formula; space group; system; functional; remark; result
wurtzite GaN; P63mc; interstitial Ir, net spin 1 μB at charge 0 and 0 μB at charge -1; HSE06 + one-dimensional multiphonon theory; "other routes probably dominate; such values missed their lab check badly, and real capture can be far faster"; "electron capture cross section by direct multiphonon emission at 300 K for the defect in charge state 0 8.7e-18 cm²; electron capture cross section by direct multiphonon emission at 150 K for the defect in charge state 0 1.3e-17 cm²; electron capture cross section by direct multiphonon emission at 450 K for the defect in charge state 0 6.4e-18 cm²; direct multiphonon electron capture coefficient at 300 K for the defect in charge state 0 2.3e-10 cm³/s; apparent activation energy for thermally activated electron capture, from σ_n(T) near 300 K, capture at charge 0 -0.02 eV"
beta-Si₃N₄; -; C in an interstitial position, net spin 1 μB at charge +3 and 0 μB at charge +2, in a metastable form at charge +2; HISS + one-dimensional multiphonon theory with HSE06 coupling; "the repulsion is overstated; such values missed their lab check badly, and real capture can be far faster"; σ_p (direct multiphonon, 300 K, q = +2) 3.2e-24 cm²
4H-SiC; P63mc; vacancy of Si next to a vacancy of Si, on the hexagonal site of Si and the hexagonal site of Si, net spin 6 μB at charge -2 and 5 μB at charge -3, in a metastable form at charge -2; r2SCAN + one-dimensional multiphonon theory with HSE06 coupling; "the same atoms are lower as another defect; the spin is unsure; the pair isn't bound at some charges; from an extrapolated curve; other routes probably dominate; such values missed their lab check badly, and real capture can be far faster"; σ_p (direct multiphonon, 300 K, q = -3) 6.1e-24 cm²
monoclinic HfO₂; #14; Ni replacing Hf, net spin 2 μB at charge 0 and 1 μB at charge -1; HISS + one-dimensional multiphonon theory with HSE06 coupling; "the spin is unsure; a lower electronic state was found; the host also self-traps holes; from an extrapolated curve; near or past the s-wave limit, so it only shows fast capture; such values missed their lab check badly, and real capture can be far faster"; σ_p (direct multiphonon, 300 K, q = -1) 4.1e-13 cm²
sapphire (Al₂O₃); -; Al vacancy, net spin 2 μB at charge +1 and 3 μB at charge 0, in a metastable form at charge 0; HISS + one-dimensional multiphonon theory with HSE06 coupling; "a lower electronic state was found; the carrier changes its orbital on the way; one vibration describes it poorly; from an extrapolated curve; other routes probably dominate; such values missed their lab check badly, and real capture can be far faster"; electron capture cross section by direct multiphonon emission at 300 K for the defect in charge state +1 5.1e-16 cm²
α-quartz SiO₂; #154; Pd replacing Si, net spin 2 μB at charge 0 and 1 μB at charge -1, in a metastable form at charge -1; r2SCAN + one-dimensional multiphonon theory with HSE06 coupling; "the spin is unsure; a lower state was found; from an extrapolated curve; other routes probably dominate; such values missed their lab check badly, and real capture can be far faster"; σ_p (direct multiphonon, 300 K, q = -1) 9.1e-19 cm²
InGaZnO₄; #10; S replacing O, with its cations ordered, on the O site with 1 Ga + 3 In neighbours at a mean 2.15 Å, net spin 1 μB at charge +1 and 0 μB at charge 0, in a metastable form at charge +1; HSE06 + one-dimensional multiphonon theory; "one charge is never the lowest (negative U); other routes probably dominate; such values missed their lab check badly, and real capture can be far faster"; "electron capture cross section by direct multiphonon emission at 300 K for the defect in charge state +1 1.6e-20 cm²; electron capture cross section by direct multiphonon emission at 150 K for the defect in charge state +1 4.9e-22 cm²; electron capture cross section by direct multiphonon emission at 450 K for the defect in charge state +1 1.6e-19 cm²; direct multiphonon electron capture coefficient at 300 K for the defect in charge state +1 3.6e-13 cm³/s; apparent activation energy for thermally activated electron capture, from σ_n(T) near 300 K, capture at charge +1 0.15 eV"
Si; -; Au on a lattice site, net spin 1 μB at charge 0 and 0 μB at charge -1; HISS + one-dimensional multiphonon theory with HSE06 coupling; "the spin is unsure; a lower electronic state was found; from an extrapolated curve; such values missed their lab check badly, and real capture can be far faster"; electron capture cross section by direct multiphonon emission at 300 K for the defect in charge state 0 3.4e-23 cm²
beta-Ga₂O₃; #12; O vacancy, on the O site with 3 Ga neighbours at a mean 1.87 Å, net spin 1 μB at charge +1 and 0 μB at charge 0, in a metastable form at charge +1; HSE06 + one-dimensional multiphonon theory; "one charge is never the lowest (negative U); such values missed their lab check badly, and real capture can be far faster"; "electron capture cross section by direct multiphonon emission at 300 K for the defect in charge state +1 3.9e-14 cm²; electron capture cross section by direct multiphonon emission at 150 K for the defect in charge state +1 2.5e-14 cm²; electron capture cross section by direct multiphonon emission at 450 K for the defect in charge state +1 5.9e-14 cm²; direct multiphonon electron capture coefficient at 300 K for the defect in charge state +1 8.8e-07 cm³/s; apparent activation energy for thermally activated electron capture, from σ_n(T) near 300 K, capture at charge +1 0.03 eV"
bixbyite In₂O₃; #206; Cr replacing In, on the In site with 6 O neighbours at a mean 2.19 Å, net spin 2 μB at charge +1 and 3 μB at charge 0, in a metastable form at charge 0; r2SCAN + one-dimensional multiphonon theory with HSE06 coupling; "other routes probably dominate; such values missed their lab check badly, and real capture can be far faster"; electron capture cross section by direct multiphonon emission at 300 K for the defect in charge state +1 5.3e-18 cm²